First-principles data

Ti5(CN2)N4 [R-3m]; r²SCAN; ΔH_f -1.50 eV per atom